Simulation summary

Within r2SCAN, diopside (calcium magnesium metasilicate) is found to have a distance to the next valence band of 0.06 eV.